First-principles data

r²SCAN run on Au5Al2 in C2/c (remark: metallic, and in good metals electrons carry most of the heat) finished: bulk over shear modulus = 4.85, longitudinal sound speed = 3.37 km/s, transverse sound speed = 1.36 km/s, mean sound speed = 1.54 km/s, Debye temperature = 177 K, minimum lattice thermal conductivity = 0.51 W/(m K)
r²SCAN run on SrLaGa intermetallic in No. 63 finished: bulk over shear modulus = 1.46, longitudinal sound speed = 3.17 km/s, transverse sound speed = 1.90 km/s, mean sound speed = 2.10 km/s, Debye temperature = 187 K, minimum lattice thermal conductivity = 0.35 W/(m K)